Crystal & System & Functional & Remark & Result \\
\hline
OH-terminated α-cristobalite SiO2(101) with 4.9 single Si-OH groups per nm² & band of the Zr-O stretch of OH bonded to Zr (one mode per cell) at the reacting site after the step Zr-O-H* + Hf(NMe2)4 → Zr-O-Hf(NMe2)3* + HNMe2 (earlier: ZrCl4 binds at O-H and loses Cl as HCl, then H2O replaces the grafted group's Cl with OH, releasing HCl (three times)), 1.6 nm² supercell & r²SCAN+rVV10 & the product may have lower forms & average length of the bonds undergoing the stretching vibration 2.000 Å; Cartesian interatomic force constant along the bond 16.0 eV/Å² \\
β-Si3N4(0001) (NH2: 6.0 nm⁻², NH: 6.0 nm⁻²) & band of the Si-N stretch of NH2 bonded to Si (mixed with the motion of the slab's own bonds; 7 modes per cell) at the reacting site before the step N-H* + MoCl5 → N-MoCl4* + HCl, 1.5 nm² supercell & PBEsol & - & average length of the bonds undergoing the stretching vibration 1.732 Å \\